{"compound": "La2Mg3Ni2In", "space_group": "Cm", "method": "r2SCAN", "remark": "metallic, and in good metals electrons carry most of the heat", "bulk/shear modulus ratio": 1.94, "longitudinal sound velocity [km s⁻¹]": 4.24, "transverse wave speed cT [km s⁻¹]": 2.34, "average elastic wave velocity vm [km s⁻¹]": 2.61, "Debye temp. [K]": 277, "amorphous limit of the lattice thermal conductivity [W m-1 K-1]": 0.63}
{"compound": "Sc2Co2Zn15", "space_group": "R-3m", "method": "r2SCAN", "formation energy [eV atom⁻¹]": -0.16}
{"compound": "MgPt2Au", "space_group": "P4/mmm", "method": "r2SCAN", "rigidity modulus [GPa]": 63.1, "Young's modulus (Y) [GPa]": 169, "Poisson ratio": 0.34, "density [g/cc]": 16.1, "incompressibility K [GPa]": 176, "universal anisotropic index": 0.72}
{"compound": "Sr2BiO4", "space_group": "Pbam", "method": "r2SCAN", "volume-normalised absorption cross-section of a small spherical particle in water over 400–700 nm [μm²/μm³]": 5.4, "volume-normalised absorption cross-section of a small spherical particle in water over 700–1350 nm [μm²/μm³]": 1.5}